{"compound": "FeNi3Si2", "space_group": "P-3m1", "method": "DFT (r2SCAN)", "heat of formation [eV atom⁻¹]": -0.4}
{"compound": "BiOBr", "space_group": "Pnma, orthorhombic", "experimental value": "BiOBr (P4/nmm): formation enthalpy = -297 kJ/mol", "method": "r²SCAN+rVV10", "heat of formation [eV atom⁻¹]": -1.2}
{"compound": "SbO2F", "space_group": "I4/m", "method": "r²SCAN+rVV10", "heat of formation [eV atom⁻¹]": -1.7}
{"compound": "LiSrAlAs2", "space_group": "I-4m2", "method": "DFT (r2SCAN)", "heat of formation [eV atom⁻¹]": -1.0}
{"compound": "LiFeWO₄Cl", "space_group": "P2₁/m, monoclinic", "method": "r²SCAN+U", "heat of formation [eV atom⁻¹]": -2.0}
{"compound": "Th₈Mo₄O₁₅(O₂)(PO₄)₈", "space_group": "P1, triclinic", "method": "r²SCAN+U", "heat of formation [eV atom⁻¹]": -3.0}
{"compound": "NH₄Se₂Br₃", "space_group": "P1̄, triclinic", "method": "r²SCAN+D4", "heat of formation [eV atom⁻¹]": -0.4}
{"compound": "Hf2AsON", "space_group": "P3m1", "method": "r²SCANh", "heat of formation [eV atom⁻¹]": -2.2}
{"compound": "KAgCu₂Te₂", "space_group": "C2/m, monoclinic", "method": "r²SCAN+rVV10", "heat of formation [eV atom⁻¹]": -0.4}
{"compound": "NiGa2", "space_group": "Fm-3m", "method": "DFT (r2SCAN)", "heat of formation [eV atom⁻¹]": -0.3}
{"compound": "SrCaF₄", "space_group": "R3̄m, rhombohedral", "method": "DFT (r2SCAN)", "heat of formation [eV atom⁻¹]": -4.2}
{"compound": "Ag2PbO2", "space_group": "C2/c", "method": "r²SCAN+rVV10", "heat of formation [eV atom⁻¹]": -0.6}